Computed values

RPBE on r²SCAN geometries gives one impact of a neutral 50 eV Ar atom on (100)-oriented Si slab with a 2×1 reconstruction and every dimer atom singly terminated by Br (incident at 30° from the normal, on a line that passes 1.79 Å from Br 2.1 Å above the top and 1.40 Å from Si at the top, slab at 0 K, at the moment of the greatest force on the projectile) (remark: not checked against measurements; one trajectory, not a mean) a potential energy with respect to the substrate at rest and the projectile at infinite separation of 25.57 eV.